Simulation summary

compound & space group & case & theory & EA [eV] \\
\hline
Zn2AsBr(11-20) slab & R3m, no. 160 & 6.1 Å film & PBEsol+D3(BJ) & 3.6 \\
CdPbSeTe & P3m1 & (11-20) surface, 11.6 Å film & DFT (PBEsol) & 3.7 \\
orthorhombic PdCdO$_{2}$(110) surface & Pmna & 5.3 Å film & DFT (PBEsol) & 4.4 \\
cerussite (lead carbonate) & Pnma & (010) face, 10.5 Å film & DFT (PBE) & 3.3 \\